single Ag adatom on clean GaN(10-10) | r2SCAN+rVV10 (remark: this method missed its lab check on metal adatoms) | adatom adsorption energy E_ads (gas-phase atom as zero, negative if bound): -1.700 eV
amorphous Si3N4 with 4.3 NH2 and 4.3 NH per nm², reaction [C5H7O2]* + TiCl4 → Cl* + [C5H7O2]TiCl3 at a full inhibitor layer of acetylacetone (enol) (bound by Hacac + NH2* → C5H7O2* + NH3; 3.4 per nm²), less one molecule per cell,, 1.16 nm² cell | ωB97M-V//r2SCAN+rVV10 (remark: not checked against measurements; its edge-sharing tetrahedra may be unusually reactive; one patch of a glass that a learned potential made; the slab has a lower form) | transition-state energy relative to the separated reactants: 1.55 eV | reaction barrier from the adsorbed state: 2.61 eV | reaction energy from the separated reactants to the adsorbed products: 0.02 eV | ΔEr for non-interacting reactants going to non-interacting products: -0.05 eV
reaction TaCl4(OAc)(g) + e⁻ → TaCl4⁻(g) + OAc(g) | B2GP-PLYP-D3(BJ)//ωB97X-D3(BJ) (remark: not checked against measurements; a ground state's spin is unsure) | thermochemical onset at 0 K: 2.71 eV
InGaZnO4 with an amorphous structure, O atom (bonded to 1 In and 2 Ga; 3.62 Å from the defect) at interstitial H (charge +1; as a hydroxyl; nearest metals Ga at 2.4 Å, Zn at 2.6 Å, Ga at 2.6 Å, Ga at 3.1 Å and Zn at 3.1 Å) | LAK on r2SCAN geometries (remark: such values missed their lab check; a learned potential made the glass) | C_Q(¹⁷O): 3.79 MHz
substitutional Cl at the O site in a-InGaZnO with In:Ga:Zn = 4:2:3, at an O site originally bonded to Ga at 1.89 Å, Ga at 1.92 Å, In at 2.29 Å, In at 2.30 Å | HISS (remark: a learned potential made the glass; not checked against measurements; one site in one model) | energy change on filling the oxygen vacancy from ½Cl2 (charge 0 before and +1 after, Fermi level at the conduction band edge, negative if favourable): -1.86 eV | energy change on filling the oxygen vacancy from ½Cl2 (charge +2 before and +1 after, Fermi level at the conduction band edge, negative if favourable): -1.27 eV
gas-phase dissociation SiH3(StBu)⁻ → SiH2(StBu)⁻ + H | ωB97M-V//ωB97X-D3(BJ) (remark: not checked against measurements; the ion is at best metastable) | fragmentation energy at 0 K: 1.42 eV
O2 adsorption complex on Si0.5Ge0.5(100)-(2x1) at an hydrogen coverage of one atom per dimer atom, coverage 0.82 per nm², reacted: 2 of its O on 1 Si, inserted into a surface bond, and in the surface 1 Si-Si bond opened | ωB97M-V//r2SCAN+rVV10 (remark: not checked against measurements; one random arrangement of the alloy; other products may be lower) | adsorption energy with surface reaction, referenced to the gas-phase molecule (exothermic negative): -2.30 eV
decomposition of surface-bound CH3C(CH3)C(CH3)CH3 to CH3C(CH2)C(CH3)CH3* and H* on Ru/Si-terminated CsCl-type RuSi (110) | rev-vdW-DF2 (remark: this method missed its lab check) | activation energy from the adsorbed reactant: 0.83 eV | transition-state energy referenced to the vapour-phase reactant: 0.07 eV